1. Si-I, Pd interstitial, neutral: DFT (PBEsol) (remark: rough, as an atom is too loosely held to be harmonic) on-site force constant of Pd (in any direction) 3.4 eV/Å²